- normal Si-O bond close to the Si(001)/SiO₂ interface, 0.5 Å into the Si from interface 1, total charge 0, reaction: Si-O + H2O → Si-OH + H-O: RPBE + transition-state theory with a kT/h prefactor (remark: one path at one site in one model; not checked against measurements) common logarithm of the forward rate coefficient in s⁻¹, with zero-point correction, at 125 °C -3.5, common logarithm of the forward rate coefficient in s⁻¹, with zero-point correction, at 400 °C 3.4, base-10 logarithm of the reverse rate constant (s⁻¹) including zero-point energy at 125 °C 6.2, base-10 logarithm of the reverse rate constant (s⁻¹) including zero-point energy at 400 °C 9.2
- Rh(100)-mediated conversion of Rh(acac)(CO)₂* to Rh(CO)₂* and acac*, acac: acetylacetonate: RPBE//rev-vdW-DF2 Ea from the adsorbed reactant 0.77 eV, saddle-point energy with respect to the gaseous reactant -0.55 eV